Calculated properties

LAK run on Sc3BN4 (P3m1) finished: enthalpy of formation = -1.27 eV/atom
DFT (PBE) run on V4C3Si (P6_3/mmc) (remark: doubtful: it includes the strain energy of another functional's geometry) finished: enthalpy of formation = -0.56 eV/atom
PET-MAD-S 1.6 (machine-learned potential) run on ordered Hf0.5Ti0.5N (C2) finished: enthalpy of formation = -1.94 eV/atom
rVV10 run on TaPtS2Se2 (C2/m) finished: enthalpy of formation = -0.54 eV/atom
DFT (PBEsol) run on LaZrNO2 (Pmma) finished: enthalpy of formation = -2.75 eV/atom
r2SCAN+D3(BJ) run on InAl3B4N8 (Pmm2) (remark: doubtful: it includes the strain energy of another functional's geometry) finished: enthalpy of formation = -0.52 eV/atom
rev-vdW-DF2 run on Pb4Bi2S5Te2 (R-3m) finished: enthalpy of formation = -0.53 eV/atom
PET-OMat-S (machine-learned potential) run on NiBr2 (R-3m) (remark: doubtful: it includes the strain energy of another functional's geometry) finished: enthalpy of formation = -0.52 eV/atom; vs experiment: formation enthalpy -216.3 kJ/mol (298 K)
DFT-LDA run on GeBiGa3Te7 (P3m1) (remark: doubtful: it includes the strain energy of another functional's geometry) finished: enthalpy of formation = -0.15 eV/atom
DFT (PBE) run on BiAsO4 (P-4m2) finished: enthalpy of formation = -0.72 eV/atom; vs experiment: BiAsO4 (phase not stated): formation enthalpy -795.21 kJ/mol (298.15 K)
vdW-DF-C09 run on Nb2MnFe (P4/mmm) (remark: doubtful: it includes the strain energy of another functional's geometry) finished: enthalpy of formation = -0.10 eV/atom
DFT (PBEsol) run on Rb4CuBiBr3 (P-6m2) (remark: doubtful: it includes the strain energy of another functional's geometry) finished: enthalpy of formation = -1.00 eV/atom